Calculated properties

We ran DFT-PBEsol on the open [112̄] step on the (111) surface of cubic Co (Fm3̄m, #225) (vicinal model: unreconstructed (243), single-height steps, terrace width = 7.3 Å) (remark: the same calculation in r2SCAN+rVV10 missed its lab check) and found that its ledge formation energy per edge repeat unit is 954 meV and its step line energy is 225.0 meV/Å. We ran r²SCAN + T-matrix and Boltzmann transport on a Sn dopant on a Sb site in Ga1 Sb1 (net charge -1 per defect, number density 1 x 10^20/cm^3, scattering by free charge carriers excluded) (remark: this method missed its lab check on dopants that give free carriers; the defect's scattering is probably a little low) and found that its phonon thermal conductivity kph at 300 K for a Casimir length of 20 nm is 4.31 W/(m·K), its phonon thermal conductivity kph at 300 K for a Casimir length of 100 nm is 9.93 W/(m·K) and its phonon thermal conductivity kph at 300 K for a Casimir length of 1000 nm is 20.9 W/(m·K). We ran hybrid DFT (HSE06) on an H-occupied O vacancy in amorphous In-Ti oxide with In:Ti = 5:1 (mean of 3 sites with 2 In + 1 Ti neighbors, EF = E_CBM, relative to ½O₂ and ½H₂) (remark: a learned potential made the glass; not checked against measurements; single trapped electrons weren't searched, and may be lower in hybrids) and found that its E^f (q = +1) is 3.00 eV. When a Co dopant on an Y site in cubic Y₂O₃ (charge +2, spin 3, on the Y site with 6 O at a mean 2.28 Å, about C1 symmetry, nucleus: Y with 6 O at 2.20 to 2.45 Å, 3.81 Å from the atom with the most spin) is calculated with r²SCAN on HSE06 geometries (remark: hardly checked against measurements for such a metal; a lower, rearranged state exists; the isotropic part lacks core polarization), the ⁸⁹Y isotropic hyperfine coupling constant is 1.06 MHz and the axial component b of the ⁸⁹Y hyperfine tensor (where A∥ = a + 2b) is -0.22 MHz. When a N3≡Si• dangling bond near the Si₃N₄/Al₀.₂₅Ga₀.₇₅N polar-face interfaces (1.0 Å into the amorphous Si3N4 from interface 2, the N face, (000-1), of Al0.25Ga0.75N against Si3N4, total charge 0, reaction: Si-H + H2O → Si-OH + H2) is calculated with HISS + transition-state theory with a kT/h prefactor (remark: one path at one site in one model; not checked against measurements), the log10 of the ZPE-corrected forward rate constant in s⁻¹ at 125 °C is -9.8, the log10 of the ZPE-corrected forward rate constant in s⁻¹ at 400 °C is -0.3, the base-10 logarithm of the reverse rate constant (s⁻¹) including zero-point energy at 125 °C is -7.2 and the base-10 logarithm of the reverse rate constant (s⁻¹) including zero-point energy at 400 °C is 1.3. We ran LAK on r²SCAN geometries on a Ga atom (bonded to 4 O; 3.49 Å from the defect) at an O vacancy (charge +2; the missing O was bonded to 2 Ga and 1 Zn; nearest metals Ga at 2.7 Å, Ga at 3.2 Å, Ga at 3.3 Å, Zn at 3.4 Å and Ga at 3.5 Å) in amorphous Ga-Zn-O with Ga:Zn = 1:1 (remark: such values missed their lab check; a learned potential made the glass; includes a lasting rearrangement of the glass) and found that its nuclear quadrupole coupling constant C_Q of ⁷¹Ga is 12.3 MHz. When an extra Y atom in amorphous SiOₓ with x = 1.5 (Fermi level at mid-gap) is calculated with HSE06 on r²SCAN geometries (remark: not checked against measurements; the glass is a bond-switching model), the lowest-energy charge state is 1 e. When an In atom (bonded to 5 O at 2.02 to 2.54 Å) in amorphous In-Ga-O with In:Ga = 1:1 (defect-free quenched configuration #5) is calculated with LAK on r²SCAN geometries (remark: such values missed their lab check, which had only other elements; a learned potential made the glass), the ¹¹⁵In NMR quadrupolar coupling parameter C_Q is -291 MHz. When a C dopant on an O site complexed with a Sr dopant on a Zr site in m-ZrO₂ (charge +2, at a 3-fold site of O, C1 symmetry, local vibrational mode: the highest of 3) is calculated with DFT (r2SCAN) (remark: the structure may be metastable in r2SCAN), the mode kinetic energy fraction on the defect C is 0.63, the fraction of the mode's kinetic energy on one O atom 1.30 Å from the defect C atom is 0.27 and the fraction of the mode's kinetic energy on one O atom 1.32 Å from the defect C atom is 0.10. We ran ωB97M-V/SMD//B3LYP-D4 on the first transition state (TS1) in the aqueous reaction of F⁻ with TaO(OH)₂-OTaO(OH)₂ (Ta₂O₅ model cluster, Ta-O scission) (1 further explicit water, etchant at 1 mol/L, a path on which the metal first binds the new group; at this point: Ta-F forms) and found that its bond order (Wiberg) of the Ta–O linkage to the departing fragment is 0.95, its intrinsic atomic orbital partial charge on the central tantalum atom is 1.97 e, its partial charge on the leaving oxygen from intrinsic atomic orbital analysis is -0.84 e and its Wiberg bond index of the forming Ta–F bond is 0.04. When the band of the O-H stretch of weakly hydrogen-bonded OH bonded to Si (the lower in wavenumber of 2 such; one mode per cell) at the reacting site after the step O-MoOCl3* + H2O → O-MoOCl2(OH)* + HCl (earlier: MoOCl4 binds at O-H and loses Cl as HCl) on hydroxylated α-cristobalite SiO₂(101) (single silanols, 4.9 OH/nm²) (cell area 1.6 nm²) is calculated with DFT-PBEsol (remark: such values missed their lab check in r2SCAN+rVV10; the product may have lower forms), the harmonic normal-mode frequency is 3459 1/cm. We ran LAK on r²SCAN geometries on an O atom (bonded to 3 Ga; 3.56 Å from the defect) at interstitial H (charge -1; as a hydroxyl; nearest metals Ga at 2.3 Å, Ga at 2.5 Å, Ga at 2.5 Å, Ga at 2.6 Å and Ga at 2.7 Å) in amorphous In-Ga-Zn oxide (In:Ga:Zn = 1:4:1) (remark: such values missed their lab check; a learned potential made the glass; it may ionize in a larger cell; metals trap two of the electrons, and in HSE06 such forms are almost never as stable as charge +1) and found that its ¹⁷O NMR quadrupolar coupling parameter C_Q is 5.66 MHz.